| Crystal | Space group | Case | Functional | Remark | Result |
|---|---|---|---|---|---|
| a-GaZnO (Ga:Zn = 5:1) | - | Ga atom (bonded to 4 O at 1.78 to 1.93 Å), defect-free, quenched sample 1 | r2SCAN with semicore states | such values missed their lab check; a learned potential made the glass | quadrupole coupling C_Q of ⁷¹Ga 28.0 MHz |
| Ca+Zr co-substituted rocksalt AlN (cation-site fractions: 12.5% Ca, 12.5% Zr) | - | stress-free, one quasi-random Al36Ca6Zr6N48 cell | LDA | the same calculation in r2SCAN+rVV10 missed its lab check | energy relative to the wurtzite phase 147.3 meV per formula unit |
| β-gallium(III) oxide | #12 | interstitial palladium atom (Pd_{i}), in the lowest form on its migration path | r²SCAN | a rival form or path lies close; not checked against measurements | lowest principal value of the elastic dipole (positive if it expands the crystal) (charge +2, Fermi level at the valence band top) 8.5 eV; middle principal value of the elastic dipole (positive if it expands the crystal) (charge +2, Fermi level at the valence band top) 19.6 eV; highest principal value of the elastic dipole (positive if it expands the crystal) (charge +2, Fermi level at the valence band top) 27.0 eV |
| gaseous Ti(C5Me5)(OtBu)3 | - | - | PBE0-D3(BJ) | - | dipole moment 0.26 D; HOMO energy -5.79 eV; calculated HOMO-LUMO gap 5.30 eV; zero-point energy 1576.5 kJ/mol; standard entropy at 298 K 859 J/(mol K); harmonic wavenumber of the strongest infrared band 1034 cm-1 |